DFT results

When Y2TeS2 (space group P-3m1, trigonal) is calculated with r²SCAN+rVV10 shifted to the HSE06 gap, the index of refraction at 589 nm for light polarized perpendicular to the c-axis is 2.84 and the index of refraction for c-polarized light (589 nm) is 2.78.

When PrNi2B2C (space group I4/mmm) is calculated with r2SCAN meta-GGA, the G is 76.4 GPa, the elastic modulus (E) is 201 GPa, the Poisson's ratio σ is 0.31, the mass per unit volume is 7.08 g cm⁻³, the modulus of hydrostatic compression is 180 GPa and the universal anisotropy index A^U is 0.36.

We ran r2SCAN meta-GGA on ZnSc2(SeO3)4 (space group Pc, monoclinic) and found that its electron occupation of the 3d subshell per zinc atom is 9.9, its DOS-weighted average of E − E_VBM over occupied Zn 3d states is -4.58 eV, its electron occupation of the 3d subshell per scandium atom is 1.2, its DOS-weighted average of E − E_VBM over occupied Sc 3d states is -3.14 eV, its electron occupation of the 4p subshell per selenium atom is 2.1 and its DOS-weighted average of E − E_VBM over occupied Se 4p states is -4.73 eV.

When Sr2Mg2Bi3 (space group C2/m, monoclinic) is calculated with r²SCAN+rVV10, the ΔE(VB1–VB2) is 0.14 eV.

We ran r2SCAN meta-GGA on AgCuHgGeS4 (space group I-4, tetragonal) and found that its electron occupation of the 4d subshell per silver atom is 9.8, its DOS-weighted average of E − E_VBM over occupied Ag 4d states is -3.44 eV, its electron occupation of the 3d subshell per copper atom is 9.7, its DOS-weighted average of E − E_VBM over occupied Cu 3d states is -1.68 eV, its electron occupation of the 5d subshell per mercury atom is 10 and its DOS-weighted average of E − E_VBM over occupied Hg 5d states is -7.12 eV.

We ran r2SCAN meta-GGA on SnNbO4 (space group Cm, monoclinic) and found that its magnetic moment per atom is 0.00 Bohr magnetons per atom.

When Cs2SrFeBr6 (space group C2/m, monoclinic) is calculated with r²SCAN+U+rVV10 shifted to the HSE06 gap, the zero-frequency electronic refractive index is 1.77, the electronic dielectric constant is 3.15, the index of refraction at 589 nm is 1.81, the birefringence Δn at long wavelengths is 0.025, the double refraction for 589 nm light is 0.028 and the Abbe coefficient is 31.

When Ca2Ni4Sn3Ge (space group P-4m2, tetragonal) is calculated with r2SCAN meta-GGA, the reflectivity (450 nm) is 38 %, the reflectivity (550 nm) is 51 %, the reflectivity (633 nm) is 61 % and the reflectivity (650 nm) is 62 %.